Calculated properties

r2SCAN+U run on rhombohedral Ca2NiTiO6 (R-3, rhombohedral) finished: EFG Vzz (O) = 11.5 ×10²¹ V/m², oxygen electric field gradient (EFG) asymmetry parameter = 0.10, unsigned quadrupole coupling constant (QCC) of O = 7.14 MHz, max. NQR freq. (O) = 2.14 MHz
r²SCAN run on Fr2KRhF6 (Fm-3m) finished: EFG Vzz (Fr) = 0.00 ×10²¹ V/m², EFG Vzz (K) = 0.00 ×10²¹ V/m², EFG Vzz (Rh) = 0.00 ×10²¹ V/m², EFG Vzz (F) = 14.0 ×10²¹ V/m², fluorine electric field gradient (EFG) asymmetry parameter = 0.00
r²SCAN run on tetragonal Sr2H2Po (I4/mmm, tetragonal) finished: EFG Vzz (Sr) = 2.69 ×10²¹ V/m², strontium electric field gradient (EFG) asymmetry parameter = 0.00, unsigned quadrupole coupling constant (QCC) of Sr = 19.8 MHz, max. NQR freq. (Sr) = 3.31 MHz, EFG Vzz (H) = -0.052 ×10²¹ V/m², hydrogen electric field gradient (EFG) asymmetry parameter = 0.00
r2SCAN+rVV10 run on triclinic C14H17Cl3CuN2O2 (P-1, triclinic) finished: EFG Vzz (Cu) = -4.66 ×10²¹ V/m², copper electric field gradient (EFG) asymmetry parameter = 0.30, unsigned quadrupole coupling constant (QCC) of Cu = 24.8 MHz, max. NQR freq. (Cu) = 12.6 MHz
r²SCAN run on tetragonal BaCa2YPd (P4/mmm, tetragonal) finished: EFG Vzz (Ba) = 2.69 ×10²¹ V/m², barium electric field gradient (EFG) asymmetry parameter = 0.00, unsigned quadrupole coupling constant (QCC) of Ba = 15.4 MHz, max. NQR freq. (Ba) = 7.69 MHz, EFG Vzz (Ca) = -5.24 ×10²¹ V/m², calcium electric field gradient (EFG) asymmetry parameter = 0.10
r²SCAN run on V12GaGe3 (Pmmm) finished: EFG Vzz (Ga) = -0.33 ×10²¹ V/m², gallium electric field gradient (EFG) asymmetry parameter = 0.78, unsigned quadrupole coupling constant (QCC) of Ga = 1.36 MHz, max. NQR freq. (Ga) = 0.745 MHz
r2SCAN+rVV10 run on monoclinic C12H18ClNO2 (P21, monoclinic) finished: EFG Vzz (N) = 2.45 ×10²¹ V/m², nitrogen electric field gradient (EFG) asymmetry parameter = 0.08, unsigned quadrupole coupling constant (QCC) of N = 1.21 MHz, max. NQR freq. (N) = 0.931 MHz, EFG Vzz (Cl) = -3.06 ×10²¹ V/m², chlorine electric field gradient (EFG) asymmetry parameter = 0.56
r²SCAN run on Fr4RbHg3F12 (Im-3m) finished: EFG Vzz (Fr) = 10.4 ×10²¹ V/m², francium electric field gradient (EFG) asymmetry parameter = 0.00, EFG Vzz (Rb) = 0.00 ×10²¹ V/m²